When Sn-doped Σ5 (310)[001] symmetric tilt grain boundary of bcc Mo (substitutional at the most open Mo site, one solute per 0.78 nm²) is calculated with r²SCAN (remark: this method missed its lab check), the solute segregation energy, referenced to a substitutional site in bulk Mo (negative values favour segregation) is -0.65 eV.